First-principles data

| formula | symmetry | system | method | ionization energy [eV] |
|---|---|---|---|---|
| Cd4HgS4Se | Cm | (010) surface, 6.2 Å film | HSE06 | 6.29 |
| monoclinic Ga₂PSb | Cm | (0 1 0) face, t_film = 8.2 Å | HSE06 | 5.30 |
| monoclinic In₂Sr₃As₄ | C2/m | (0 1 0) face, t_film = 8.7 Å | HSE06 | 4.01 |
| ZrSeTe | - | atomically thin sheet | r2SCAN | 5.07 |